First-principles data

Within r2SCAN+rVV10, the W monomer on Ta(110) with a quarter of the first-layer atoms replaced by Ru (remark: the added element's arrangement is assumed) is found to have an adatom–surface-atom exchange energy of -0.894 eV.
Within r2SCAN meta-GGA, an O atom (neighbours In at 2.10 Å (which has 6 O), In at 2.11 Å (6 O), Zn at 2.14 Å (5 O), In at 2.18 Å (4 O); 2.85 Å from the defect) at an O vacancy holding one H (charge 0; as H on metal; the missing O was bonded to 2 In and 1 Zn; nearest metals In at 2.1 Å, In at 2.2 Å, Zn at 2.8 Å, In at 3.5 Å and Zn at 3.7 Å) in a-In-Zn-O (cation ratio In:Zn = 2:1) (remark: not checked against measurements; a learned potential made the glass; it may ionize in a larger cell; this form is never the stable one in HSE06) is found to have an oxygen-17 isotropic hyperfine coupling (HFC) of -76.0 MHz, a principal ¹⁷O hyperfine coupling constant of smallest magnitude of -65.0 MHz, an intermediate-magnitude principal value of the ¹⁷O hyperfine tensor of -65.0 MHz and a ¹⁷O hyperfine coupling A$_{zz}$ (largest-magnitude principal value) of -99.0 MHz.
Rh on Zn's site in ZnTe in F-43m was studied in DD-RSH-CAM (remark: this charge state isn't settled), where its nearest-neighbor Rh-Te distance (charge state -2) equals 2.54 Å and its magnitude of the Rh displacement from its lattice site for defect charge -2 equals 0.14 Å.
An O atom (bonded to 3 Hf at 2.02 to 2.25 Å; 2.3 Å from the defect's centre; 3.3 Å into the amorphous HfO2 from the SiO2/HfO2 interface nearest the channel's upper face) at an O vacancy (charge +2; 2.7 Å into the amorphous HfO2 from the SiO2/HfO2 interface nearest the channel's upper face) in a stack of HfO$_2$/SiO$_2$/Si(001) was studied in HSE06 ΔSCF (remark: atoms' shifts narrowly missed their lab check; one small model of the interface; a final state kept from drawing electrons into an empty level; includes this model's interface dipole), where its O 1s core-electron binding energy (CEBE) minus its mean inside the amorphous SiO$_2$ on the channel's top face without the defect equals -0.75 eV.
Within HISS, N substituting for O near the a-Al$_2$O$_3$/a-InGaZnO$_4$ interface (2.7 Å from interface 2 in a-InGaZnO$_4$, coordinated by 1 Ga, 2 In and 1 Zn) (remark: one site in one model; the glass itself may hold the carrier; the defect moves or rebonds away from this site; includes a wider rearrangement of the stack; not converged with the cell's size; an unsure charge correction; the same calculation in HSE06 missed its lab check) is found to have a thermodynamic charge-state transition energy (+4/-1) measured from the valence band top of amorphous InGaZnO$_4$ of 2.65 eV.
Si on Hf's site next to interstitial O in HfO2 in Pca21 (charge +1, spin 1/2, about C1 symmetry, nucleus: Hf with 7 O at 2.02 to 2.26 Å, 3.11 Å from the atom with the most spin) was studied in r2SCAN on HSE06 geometries (remark: the electron may be partly the host's own), where its net spin within the atom's Voronoi cell equals 0.009 electrons.
The $\mathrm{Mg_{Al}}$–$\mathrm{F_{O}}$ center in sapphire (Al$_2$O$_3$) (charge +1, spin 1/2, about C1 symmetry, nucleus: F with 2 Al at 1.88 to 2.06 Å and 1 Mg at 1.93 Å, part of the defect, 4.11 Å from the atom with the most spin) was studied in DD-PBE0 on HSE06 geometries (remark: HSE06, which gave the structure, may spread the hole too far), where its ¹⁹F isotropic hyperfine interaction A$_{iso}$ equals -0.36 MHz, its anisotropic ¹⁹F hyperfine constant b (A∥ = a + 2b) equals 0.92 MHz and its net spin within the atom's Voronoi cell equals 0.000 electrons.
the gas-phase protolysis Ta(OH)F4 + H2O → Ta(OH)2F3 + HF was studied in transition-state theory with Eckart tunneling on ωB97M-V//ωB97X-D3(BJ) (remark: this method missed its lab check on rates), where its log₁₀ of the second-order rate constant (cm³ molecule⁻¹ s⁻¹) in the infinite-pressure limit at 100 °C equals -15.6, its log₁₀ of the second-order rate constant (cm³ molecule⁻¹ s⁻¹) in the infinite-pressure limit at 200 °C equals -15.1, its log₁₀ of the second-order rate constant (cm³ molecule⁻¹ s⁻¹) in the infinite-pressure limit at 300 °C equals -14.8 and its log₁₀ of the second-order rate constant (cm³ molecule⁻¹ s⁻¹) in the infinite-pressure limit at 400 °C equals -14.5.